At the r2SCAN+rVV10 level, wurtzite-structure AlN containing 8.33 at.% zinc and 8.33 at.% titanium relative to total cations ((0001) film at +2% biaxial strain, one quasi-random Al40Zn4Ti4N48 cell) shows a volume per cation of 21.79 Å^3, a lattice constant ratio (c/a) of 1.536, a ⟨u⟩ of 0.3904 and an in-plane film stress, averaged over the two in-plane directions (tensile > 0) of 8.0 GPa.
At the transition-state theory on r2SCAN+rVV10 level, the reaction O-H* + SiH3(NiPr2) → O-SiH2(NiPr2)* + H2 (SiH3(NiPr2) = (diisopropylamino)silane) on methylated amorphous SiO2 with 2.8 Si-CH3/nm² and 1.4 OH/nm² (model of SiOCH) (1.45 nm² cell, gas at 10 Pa) (remark: this method missed its lab check on sticking probabilities; one patch of a glass that a learned potential made; the slab may have a lower form; with estimated vibrations) shows a log10 of the first-order pre-exponential factor for reaction of the adsorbed species in s⁻¹ at 250 °C of 11.8 and a log10 k_fwd (k_fwd in s⁻¹, adsorbed reactant) at 250 °C of -2.9.
At the r2SCAN level, Cl at a vacancy trap on the Al sublattice of Al3Ru2 (space group I4/mmm, #139) (the lowest of the inequivalent Al sites) (remark: not checked against measurements) shows a log₁₀ c_v for 50% Cl trapping at 100 °C (c_v in vacancies per host atom) of -62.3, a log₁₀ c_v for 50% Cl trapping at 400 °C (c_v in vacancies per host atom) of -34.8 and a log₁₀ c_v for 50% Cl trapping at 800 °C (c_v in vacancies per host atom) of -22.1.
At the LDA level, wurtzite GaN with Sc on 50% of the cation sites ((0001) film at -1% biaxial strain, one quasi-random Ga24Sc24N48 cell) (remark: the same calculation in r2SCAN+rVV10 missed its lab check) shows an ordinary component of the high-frequency dielectric tensor, E ⊥ c of 6.32 and an out-of-plane optical dielectric constant (parallel to c) of 6.61.
At the r2SCAN on r2SCAN+rVV10 geometries level, the reaction Si-C + NH3 → Si-NH2 + H-C of one molecule with one Si-C bond in amorphous SiCN:H dielectric whose H atomic fraction is 39% (represented by Si36N22C28H54) (at one 1.85 Å bond picked as typical, with the attacked Si bonded to 1 H, 1 N and 2 C, and the leaving C to 1 H and 3 Si at angles of 106°, 110° and 116° to the bond) (remark: the same calculation in r2SCAN+rVV10 missed its lab check on reaction energies; the glass is a bond-switching model) shows a net reaction energy E_rxn (reference: molecule in vacuum and empty glass matrix, negative values favorable) of 1.33 eV.
According to HSE06, a Sn_{In}-Zn_{Ga} pair in InGaZnO4 (indium gallium zinc oxide) (space group P2/m, #10) (with its cations ordered, in its lowest form at each charge) (remark: the supercell may bias an open shell's anisotropy; not checked against measurements) has a (+1/0) charge transition level above the VBM at -1.5% hydrostatic volume change of 0.355 eV, a (+1/0) charge transition level above the VBM at +1.5% hydrostatic volume change of 0.436 eV, a (+1/0) charge transition level above the VBM at -2% biaxial strain in the (001) plane of 0.474 eV, a (+1/0) charge transition level above the VBM at +2% biaxial strain in the (001) plane of 0.305 eV, a thermodynamic transition level ε(+1/0) relative to the valence band maximum, uniaxial stress along [100] giving -1% strain of 0.392 eV and a thermodynamic transition level ε(+1/0) relative to the valence band maximum, uniaxial stress along [100] giving +1% strain of 0.402 eV.
At the r2SCAN+rVV10//rev-vdW-DF2 level, the conversion of adsorbed RuF5 and adsorbed AlCl3 into adsorbed AlCl3F and adsorbed RuF4 on Al-terminated RuAl(100) (remark: the same calculation in rev-vdW-DF2 missed its lab check) shows an energy barrier measured from the isolated adsorbed reactants of 0.65 eV.
According to r2SCAN on HSE06 geometries, an O_{N}-V_{Ga} pair in α-gallium mononitride (charge +1, spin 3/2, about Cs symmetry, nucleus: Ga with 4 N at 1.93 to 1.95 Å, 1.93 Å from the atom with the most spin) (remark: a state with opposed spins is lower; the ground state is unsure) has an e²qQ/h for ⁶⁹Ga of 11.4 MHz and an atomic spin population (Voronoi partitioning) of -0.006 electrons.
At the RPBE//rev-vdW-DF2 level, an adlayer of EtCp on Co(0001) (0.85 nm² cell) (remark: not checked against measurements) shows an E_form per adsorbate (mean, 1.2 nm⁻², reference states CH4(g), H2(g)) of 7.90 eV, an E_form per adsorbate (mean, 2.4 nm⁻², reference states CH4(g), H2(g)) of 8.30 eV, an E_form per adsorbate (mean, 3.5 nm⁻², reference states CH4(g), H2(g)) of 8.88 eV and an E_form per adsorbate (mean, 4.7 nm⁻², reference states CH4(g), H2(g)) of 9.32 eV.
According to PBE0-D3(BJ), gaseous Zr(SiMe3)(NMe2)3 has a molecular dipole of 2.85 D, an ε_HOMO of -5.48 eV, a calculated frontier orbital energy gap of 5.11 eV, a zero-point energy (ZPE) of 932.0 kJ mol⁻¹, a S°_298 of 676 J/(mol K) and a strongest infrared absorption peak, harmonic wavenumber of 2974 cm⁻¹.
At the transition-state theory on optB88-vdW//r2SCAN+rVV10 level, the reaction [C5HF6O2]* + Ru(tmm)(CO)3 → [C5HF6O2]Ru(tmm)(CO)2* + CO (Ru(tmm)(CO)3 = tricarbonyl(trimethylenemethane)ruthenium) at a full inhibitor layer of hexafluoroacetylacetone (enol) (bound by Hhfac → C5HO2F6* + ½ H2; 2.7 per nm²) on clean Cu(111) (1.48 nm² cell, gas at 10 Pa) (remark: not checked against measurements; an unconfirmed saddle; the separated products may be too high; with estimated vibrations) shows a lg(r_net / s⁻¹) per site, competing pathways excluded, T = 150 °C of -21.5, a lg(r_net / s⁻¹) per site, competing pathways excluded, T = 250 °C of -17.5 and a lg(r_net / s⁻¹) per site, competing pathways excluded, T = 350 °C of -14.8.
At the transition-state theory on HSE06-D3(BJ)//r2SCAN+rVV10 level, the reaction O-H* + O-HfCl3* → (O)2HfCl2* + HCl (later ligand exchange; following O-H* + HfCl4 → O-HfCl3* + HCl; the grafted Hf is bonded to two O and one OH of the surface) on hydroxylated monoclinic-phase ZrO2 (001), bridging OH site density 7.5 per nm² (1.07 nm² cell) (remark: r2SCAN+rVV10 missed its lab check on barriers; a lower path may exist; the products lie above the transition state; the saddle may be that of another motion) shows a decadic logarithm of the kinetic constant for passing over the barrier, k in s⁻¹, at 100 °C of -12.3, a decadic logarithm of the kinetic constant for passing over the barrier, k in s⁻¹, at 200 °C of -6.8, a decadic logarithm of the kinetic constant for passing over the barrier, k in s⁻¹, at 300 °C of -3.3 and a decadic logarithm of the kinetic constant for passing over the barrier, k in s⁻¹, at 400 °C of -0.8.